{"compound": "InCo2Sc2", "space_group": "P4/mbm", "system": "(211) face", "method": "r2SCAN", "surface formation energy [J/m²]": 1.53}
{"compound": "NaCuHfS3", "space_group": "Cmcm", "method": "r2SCAN", "bulk modulus B0 [GPa]": 49}